DFT results

formula, system, theory, remark, highest harmonic frequency [1/cm]
[Fe(CN)5(H2O)]²⁻ dianion in the aqueous phase, "octahedral, doublet, ligand bound by 5 C; ligand, in any protonation state: cyanide", B3LYP-D4/C-PCM with no outer waters, -, 3815
[WO(C6H4O2)(C6H5O2)(OH)] dissolved in water, "distorted octahedral, singlet, ligand bound by 3 phenolic O and 1 phenolic OH, protonated at coordinated phenolic O; ligand, in any protonation state: catecholate", B3LYP-D4/C-PCM with no outer waters, -, 3765
aqueous [TeOF(OH)4]⁻, "octahedral, singlet", B3LYP-D4/C-PCM with no outer waters, -, 3747
aqueous [WOF4(OH)]⁻, "octahedral, singlet", B3LYP-D4/C-PCM with no outer waters, -, 3755
[MoCl6]²⁻ dianion in the aqueous phase, S = 1 state in an octahedral environment, B3LYP-D4/C-PCM with no outer waters, a species may have a lower form, 312
[VO2Cl(H2O)3] dissolved in water, "six-coordinate, distorted octahedral, singlet spin state", B3LYP-D4/C-PCM with no outer waters, -, 3834
aqueous C5HF6O2⁻, "singlet; ligand, in any protonation state: hexafluoroacetylacetonate", B3LYP-D4/C-PCM with no outer waters, -, 3231
[CaCl(OH)(H2O)5] dissolved in water, "distorted pentagonal bipyramidal, singlet", B3LYP-D4/C-PCM with no outer waters, -, 3849
[Ge(H2SiO4)(OH)4]²⁻ dianion in the aqueous phase, "trigonal bipyramidal, singlet, ligand bound by 1 O, protonated at O ×2; ligand, in any protonation state: silicate", B3LYP-D4/C-PCM with no outer waters, -, 3824
[Ga(C4H3O6)(H2O)3] dissolved in water, "octahedral, singlet, ligand bound by 1 alcohol O and 2 carboxyl O, protonated at alcohol O; ligand, in any protonation state: L-tartrate", B3LYP-D4/C-PCM with no outer waters, -, 3801
[Cu(CHO2)(H2O)2] dissolved in water, "distorted T-shaped, singlet, ligand bound by 1 carboxyl O; ligand, in any protonation state: formate", B3LYP-D4/C-PCM with no outer waters, -, 3817
aqueous [TiF4(H2O)2], "octahedral, singlet", B3LYP-D4/C-PCM with no outer waters, -, 3819
Cu(CH2N5)(OH)⁻ (aq), "linear, singlet, ligand bound by 1 ring N; ligand, in any protonation state: 5-aminotetrazolate", B3LYP-D4/C-PCM with no outer waters, -, 3800
[MoO2(C2H4NO2)(OH)(H2O)] dissolved in water, "distorted octahedral, singlet, ligand bound by 1 amine N and 1 carboxyl O; ligand, in any protonation state: glycinate", B3LYP-D4/C-PCM with no outer waters, -, 3830
aqueous [Fe(CH3O3S)(H2O)5]²⁺, "octahedral, sextet, ligand bound by 1 sulfuryl O; ligand, in any protonation state: methanesulfonate", B3LYP-D4/C-PCM with no outer waters, -, 3799
[Cu(C3H6NO2)(H2O)4]+ in water, "octahedral, doublet, ligand bound by 1 amine N and 1 carboxyl O; ligand, in any protonation state: L-alaninate", B3LYP-D4/C-PCM with no outer waters, -, 3846